First-principles data

When the interstitial-substitutional H-S pair (S on the Cu site) in Cu (Fm3̄m) (108-site supercell) is calculated with PBEsol on rescaled r2SCAN geometries (remark: not checked against measurements; only an order of magnitude, with no vibrational entropy), the base-10 logarithm of the mass-action constant for pair formation at 100 °C (dilute solution, concentrations per host atom) is 1.0 and the base-10 logarithm of the mass-action constant for pair formation at 400 °C (dilute solution, concentrations per host atom) is 1.0.